Q: What does r2SCAN+rVV10 give for SnBiAsS (Pmm2)?
A: The Vzz(Sn) is -13.4 ×10²¹ V/m², the (Vxx − Vyy)/Vzz at the Sn site is 0.22, the Vzz(Bi) is 35.3 ×10²¹ V/m², the (Vxx − Vyy)/Vzz at the Bi site is 0.20, the Bi NQCC (absolute value) is 360 MHz and the highest nuclear quadrupole resonance frequency of bismuth is 59.9 MHz.